[DFT (PBEsol)] Mg2GeTiO6 (P4/mmm): average volume per atom = 10.5 A^3/atom